Calculated properties

CaTi2Pt2 (I4/mmm), on the lattice of CaZr2Pt2 / DFT-HSE06 / computed Eg 0.00 eV
BeAg2SiTe4 (I-42m) / DFT-r2SCAN / computed Eg 0.43 eV
Si4C3Ge (P-43m, cubic), at 1.5 GPa / HSEsol / computed Eg 0.00 eV
Si2CGe (P-4m2, tetragonal), under uniaxial strain of -0.5% in the [100] direction / DFT-HSE06 / computed Eg 0.33 eV